non-crystalline GeS2, reaction Ge-S + HF → Ge-F + H-S of one molecule with one Ge-S bond, local environment of one typical 2.27 Å bond before the molecule approaches: 4 S around the attacked Ge, 2 Ge around the departing S, with a 82° bond angle at the latter / r2SCAN+rVV10 (remark: a learned potential made the glass) / Bader charge of the attacked Ge: 1.38 e / Bader charge of the leaving S: -0.74 e
non-crystalline GeO2, reaction Ge-O + H2 → Ge-H + H-O of one molecule with one Ge-O bond, in the reactant complex for cleavage of one typical Ge–O bond (length 1.74 Å, Ge–O–Ge angle 126°, Ge center bound to 4 O, departing O to 2 Ge) / r2SCAN+rVV10 (remark: a learned potential made the glass) / Bader charge of the attacked Ge: 2.50 e / Bader charge of the leaving O: -1.25 e / Bader charge of the molecule's attacking H: -0.01 e / Bader charge of the transferred H: 0.01 e